Computed values

crystal  symmetry  functional  calculated minimum vertical gap between the valence and conduction bands [eV]
K2HgNpO6  C2/m  DFT-HSE06  1.10